DFT results

## C10H12N2 (P21/c, No. 14)
CAM-B3LYP results
computed band gap: 8.02 eV

## Pd2TeSe6 (P-31m)
r2SCAN results
remark: doubtful
density of states within about 0.2 eV of the Fermi energy: 0.401 states/eV per atom

## Pd12Sn3Sb (palladium tin antimonide) (Fmm2, No. 42)
SOGGA results
remark: doubtful: it includes the strain energy of another functional's geometry
formation energy: -0.53 eV/atom

## Fe2CrCSn (P4/mmm, No. 123)
PBEsol results
formation energy: -0.04 eV/atom

## VGaF3 (vanadium gallium fluoride) (Pm-3m, No. 221)
HSE06 results
formation energy: -2.52 eV/atom

## NaCuBrI (P3m1, No. 156)
GW (G0W0@HSE06) results
computed minimum direct band gap: 3.352 eV

## InGaSTe (Ima2, No. 46), external pressure of 4.5 GPa
PBEsol results
computed band gap: 0.00 eV

## V2Mn4GeSi (P4/mmm, No. 123), ordered, space group P4/mmm, 67% unlike pairs
MACE-MPA-0 (machine-learned potential) results
ΔE relative to the P4/mmm ordered structure (100% unlike pairs): 76.25 meV atom⁻¹

## UWB4 (uranium tungsten boride) (Cmmm, No. 65), +3% biaxial strain parallel to (001)
r2SCAN results
density of states within about 0.4 eV of the Fermi energy: 0.489 states/eV per atom
spin polarisation of the electronic states near the Fermi level: 29.98 %

## Mn-Co-In compound Mn2Co3In (P-3m1, No. 164)
r2SCAN results
density of states within about 0.4 eV of the Fermi energy: 0.878 states/eV per atom
spin polarisation of the electronic states near the Fermi level: 3.41 %
max. atomic spin moment ms: 3.161 Bohr magnetons

## Cs3TaSeTe3 (R3m)
PBEsol results
crystal density: 4.819 g/cm^3
mean nearest-neighbor separation: 2.867 Å
cell length a: 12.88 Å
length of lattice vector c: 7.489 Å
⟨d⟩ from the Cs site to its 5 NNs: 3.737 Å

## LiCuSO4 (I-4)
B1WC results
computed minimum direct band gap: 3.820 eV